thortveitite (scandium disilicate) (space group No. 12), substitutional Cr impurity at the Sc site (CrSc), substitution level 1/8 / SOGGA11 / net spin magnetization integrated over the cell 3 μB / largest local spin magnetic moment μ<sub>spin</sub> 2.794 μB
Cd<sub>2</sub>Mg<sub>2</sub>KAs<sub>3</sub> (space group No. 166), neutral As vacancy defect (VAs) (4-fold site), supercell size: 32 atoms / DFT (PBEsol) (remark: doubtful: the moment doesn't fit the electron count, so bands are partly filled on this k-mesh) / net spin magnetization integrated over the cell 0.556 μB / largest local spin magnetic moment μ<sub>spin</sub> 0.043 μB
GaBP<sub>2</sub> (space group No. 156), neutral Ga vacancy defect (VGa) (site 2 of 2), supercell size: 32 atoms / HSE06 hybrid DFT (remark: doubtful) / net spin magnetization integrated over the cell 0.500 μB / largest local spin magnetic moment μ<sub>spin</sub> 0.082 μB
TiInTl<sub>2</sub>Cl<sub>6</sub> (space group No. 148), substitutional Pt impurity at the Ti site (PtTi), substitution level 1/4 / MS-PBEl (remark: doubtful) / net spin magnetization integrated over the cell 1.99 μB